First-principles data

AlN (P63mc), ordered alloy with Fe on 1 of 8 Al sites, wurtzite structure, neutral Al7FeN8 cell of symmetry P3m1, in tension along [0001], other stresses relaxed / r2SCAN / magnetic moment (per 16-atom cell, at 0% tensile strain): 5 μB / magnetic moment (per 16-atom cell, at 1% tensile strain): 5 μB / magnetic moment (per 16-atom cell, at 2.5% tensile strain): 5 μB / magnetic moment (per 16-atom cell, at 5% tensile strain): 5 μB / magnetic moment (per 16-atom cell, at 7.5% tensile strain): 5 μB / magnetic moment (per 16-atom cell, at 10% tensile strain): 5 μB